Simulation summary

Sr2CaAl2P4 (No. 12), 600 K; DFT (r2SCAN); cutoff frequency for 50% of the phonon heat transport 66 cm⁻¹; cutoff frequency for 90% of the phonon heat transport 210 cm⁻¹
BaHfGe2O7 (C2), at 600 K; DFT (r2SCAN); cutoff frequency for 50% of the phonon heat transport 61 cm⁻¹; cutoff frequency for 90% of the phonon heat transport 216 cm⁻¹
PdGeS3 (No. 12), 300 K; r2SCAN+rVV10; cutoff frequency for 50% of the phonon heat transport 73 cm⁻¹; cutoff frequency for 90% of the phonon heat transport 140 cm⁻¹
holmium hydride oxide (HoHO) (No. 216), 300 K; DFT (r2SCAN); cutoff frequency for 50% of the phonon heat transport 96 cm⁻¹; cutoff frequency for 90% of the phonon heat transport 150 cm⁻¹
SrAl2Te4 (No. 97), 300 K; r2SCAN+rVV10; cutoff frequency for 50% of the phonon heat transport 43 cm⁻¹; cutoff frequency for 90% of the phonon heat transport 302 cm⁻¹
Nd3BeCrS7 (P63), at 600 K; DFT (r2SCAN); cutoff frequency for 50% of the phonon heat transport 39 cm⁻¹; cutoff frequency for 90% of the phonon heat transport 154 cm⁻¹
ZnMnGa4S8 (No. 5), 300 K; DFT (r2SCAN); cutoff frequency for 50% of the phonon heat transport 47 cm⁻¹; cutoff frequency for 90% of the phonon heat transport 83 cm⁻¹
delta1-lithium zinc phosphate, 600 K; DFT (r2SCAN); cutoff frequency for 50% of the phonon heat transport 48 cm⁻¹; cutoff frequency for 90% of the phonon heat transport 91 cm⁻¹
LaAuO3 (No. 57), 600 K; DFT (r2SCAN); cutoff frequency for 50% of the phonon heat transport 48 cm⁻¹; cutoff frequency for 90% of the phonon heat transport 128 cm⁻¹
Ag2Sc2TiS6 (No. 162), 300 K; DFT (r2SCAN); cutoff frequency for 50% of the phonon heat transport 143 cm⁻¹; cutoff frequency for 90% of the phonon heat transport 301 cm⁻¹
silver lanthanum molybdate (LaAgMo2O8) (No. 82), 600 K; DFT (r2SCAN); cutoff frequency for 50% of the phonon heat transport 47 cm⁻¹; cutoff frequency for 90% of the phonon heat transport 367 cm⁻¹
BCTSe (BaCu2SnSe4) (No. 40), 300 K; r2SCAN+rVV10; cutoff frequency for 50% of the phonon heat transport 27 cm⁻¹; cutoff frequency for 90% of the phonon heat transport 48 cm⁻¹
ordered In0.25Al0.75P (No. 215), 600 K; DFT (r2SCAN); cutoff frequency for 50% of the phonon heat transport 66 cm⁻¹; cutoff frequency for 90% of the phonon heat transport 186 cm⁻¹
Co2SiO4 (Fd-3m), at 300 K; r2SCAN+U; cutoff frequency for 50% of the phonon heat transport 95 cm⁻¹; cutoff frequency for 90% of the phonon heat transport 212 cm⁻¹
Cs2CoO3 (No. 64), 300 K; r2SCAN+U; cutoff frequency for 50% of the phonon heat transport 29 cm⁻¹; cutoff frequency for 90% of the phonon heat transport 245 cm⁻¹
diindium triselenide (In2Se3) (No. 44), 300 K; r2SCAN+rVV10; cutoff frequency for 50% of the phonon heat transport 37 cm⁻¹; cutoff frequency for 90% of the phonon heat transport 78 cm⁻¹